Compound & Symmetry & Method & Remark & E_form [eV atom⁻¹] \\
\hline
FeCo2Al4 & I4/mmm & HSE06 & doubtful: it includes the strain energy of another functional's geometry & -0.29 \\
CsTlSnF6 & P312 & HSE06 & - & -2.59 \\
Pb3SnS4 & Cmmm & PET-OMat-S (machine-learned potential) & - & -0.52 \\
Cd3Mg2Cu2As4 & P-3m1 & SevenNet-l3i5 (machine-learned potential) & - & -0.15 \\